Simulation summary

[RPBE] Ag GB diffusion in fcc Au (along the Σ7 (321)[1̄11] symmetric tilt GB) (remark: the same calculation in r2SCAN missed its lab check): segregation energy from the Au lattice interior, most stable bulk site as reference (negative = stable segregation) = -0.01 eV